First-principles data

ZnGeSb<sub>2</sub> (R3m)
functional: r²SCAN+D4
magnetic moment per atom: 0.00 Bohr magnetons per atom

L12 NiPd<sub>3</sub>
functional: r2SCAN
highest magnetic moment on any atom: 1.05 μB
magnetization: 0.42 T
abs(P(E<sub>F</sub>)): 71 %
energetic preference for ferromagnetism over the lowest-lying alternative ordering: 77 meV per magnetic atom

Mo<sub>19</sub>O<sub>49</sub> (molybdenum oxide) (P1)
functional: r²SCAN+U
heat of formation: -1.92 eV per atom

Sc<sub>4</sub>N (scandium nitride) (P2/m)
functional: r2SCAN
theoretical density: 3.33 g/cm^3
formation energy with respect to competing phases: 26 meV/atom
cohesive energy (E<sub>coh</sub>): 5.03 eV per atom
density of states at the Fermi energy: 0.67 per eV per atom

Ba<sub>2</sub>La<sub>2</sub>NbAs<sub>5</sub> (barium lanthanum niobium arsenide) (P2<sub>1</sub>/m)
functional: r2SCAN
theoretical density: 5.21 g/cm^3
formation energy with respect to competing phases: 233 meV/atom
cohesive energy (E<sub>coh</sub>): 4.45 eV per atom
density of states at the Fermi energy: 0.09 per eV per atom

V<sub>2</sub>WO<sub>7</sub> (vanadium tungsten oxide) (P6<sub>3</sub>/mmc)
functional: r²SCAN+U+rVV10
remark: the magnetic order is undecided
magnetic moment per atom: 0.00 Bohr magnetons per atom

intermetallic Mg<sub>3</sub>VNiCu (F-43m), double counting: fixed, bands: r2scan, kelvin: 600
functional: r²SCAN+DMFT at 600 K with a fixed double counting, paramagnetic
DMFT bandgap E<sub>g</sub> in the PM phase: 0.0 eV
largest PM-state long-lived site magnetic moment along one axis calculated with DMFT: 1.39 μB
largest equal-time local moment along one axis in DMFT: 2.37 μB

BaMn2BiAs (I4mm)
functional: HSE06
theoretical E<sub>g</sub>^dir: 0.83 eV

Mn<sub>5</sub>Fe<sub>2</sub>S<sub>8</sub> (manganese iron sulfide) (I4/mmm)
functional: r2SCAN
remark: the magnetic order is undecided
magnetic moment per atom: 0.87 Bohr magnetons per atom

Mg3Ga2O4 (R-3m), no spin
functional: r2SCAN
heat of formation: -2.30 eV per atom

RuXeF<sub>7</sub> (P2<sub>1</sub>/c)
functional: r²SCAN+rVV10
theoretical density: 4.14 g/cm^3
formation energy with respect to competing phases: 6 meV/atom
cohesive energy (E<sub>coh</sub>): 2.97 eV per atom
measured: density 3.78 g/cm³ (298 K)

Cs<sub>2</sub>MgGe<sub>4</sub> (cesium magnesium germanide) (Imm2)
functional: HSE06
theoretical E<sub>g</sub>^dir: 2.19 eV
theoretical band-gap energy (incl. SOC): 1.73 eV

Y2CoTi2N5 (P-1)
functional: r2SCAN
theoretical density: 5.92 g/cm^3
formation energy with respect to competing phases: 54 meV/atom
cohesive energy (E<sub>coh</sub>): 6.17 eV per atom
density of states at the Fermi energy: 0.11 per eV per atom

Co3DyFe2 (#186)
functional: r2SCAN
remark: 4f moments left out
magnetic moment per atom: 1.71 Bohr magnetons per atom

NH<sub>4</sub>CrCl<sub>3</sub> (Cc)
functional: r²SCAN+rVV10
theoretical density: 2.37 g/cm^3
cohesive energy (E<sub>coh</sub>): 3.38 eV per atom

ScSi<sub>3</sub> (scandium silicide) (Pmma)
functional: r2SCAN
theoretical density: 2.81 g/cm^3
formation energy with respect to competing phases: 47 meV/atom
cohesive energy (E<sub>coh</sub>): 4.90 eV per atom
density of states at the Fermi energy: 0.28 per eV per atom